{"compound": "ZrTiSi4", "space_group": "Pmmn", "system": "(010) surface, 7.2 Å film", "method": "PBE+rVV10L", "calculated band gap [eV]": 0.00}
{"compound": "CaCd₂C₃N₆", "space_group": "C2/m", "system": "(0 1 0) face, thickness t = 10.7 Å", "method": "PBEsol", "calculated band gap [eV]": 2.59}
{"compound": "Hf₂TiC₃", "space_group": "Cmmm", "system": "(0 1 0) face, thickness t = 13.5 Å", "method": "PBEsol", "calculated band gap [eV]": 0.00}
{"compound": "AlN", "space_group": "Fm-3m", "system": "(001) surface, 8.1 Å film", "method": "rVV10", "calculated band gap [eV]": 2.95, "experimental value": "bulk AlN (phase not stated): band gap 6.2 eV (extrapolated to 0 K, Varshni fit)"}
{"compound": "ordered Mg₀.₅Zn₀.₅O", "space_group": "P3m1", "system": "(112̄0) face, thickness t = 8.2 Å", "method": "r2SCAN", "calculated band gap [eV]": 2.46, "experimental value": "Mg0.5Zn0.5O (alloy): band gap 4.5 eV (film, metastable solid solution)"}
{"compound": "GeSi2N4", "space_group": "Pm", "method": "PBE", "calculated band gap [eV]": 3.72}
{"compound": "CaZn₂As₂", "space_group": "P3̄m1", "method": "HSE06@PBE", "calculated band gap [eV]": 1.08}
{"compound": "ordered SnSe₀.₅Te₀.₅", "space_group": "R3̄m", "system": "(112̄0) face, thickness t = 4.3 Å", "method": "HSE06", "calculated band gap [eV]": 1.52}
{"compound": "Ru2CoSn", "space_group": "Fm-3m", "method": "PBEsol", "calculated band gap [eV]": 0.00}
{"compound": "KSbSe₂", "space_group": "P2/c", "system": "(0 0 1) face, thickness t = 12.5 Å", "method": "LDA", "calculated band gap [eV]": 0.97}
{"compound": "γ-Si3N4", "space_group": "Fd-3m", "method": "PBEsol", "calculated band gap [eV]": 3.25, "experimental value": "band gap 4.8 eV (c (cubic))"}
{"compound": "Hg₃Sb₂S₂Cl₈", "space_group": "C2/m", "method": "rVV10", "calculated band gap [eV]": 2.62}
{"compound": "FeAlF₅", "space_group": "Immm", "system": "(1 0 0) face, thickness t = 3.6 Å", "method": "PBE", "calculated band gap [eV]": 0.55}
{"compound": "aluminum trichloride", "space_group": "C2/m", "system": "sheet, 1L", "method": "r2SCAN+D4", "calculated band gap [eV]": 6.31}
{"compound": "orthorhombic tridymite (SiO2)", "space_group": "C2221", "system": "(110) surface, 4.4 Å film", "method": "HSE06@PBE", "calculated band gap [eV]": 7.31, "experimental value": "bulk SiO2 (phase not stated): band gap 8.8 eV (approximate value)"}
{"compound": "NbMo3O8", "system": "sheet", "method": "PBEsol", "calculated band gap [eV]": 0.00}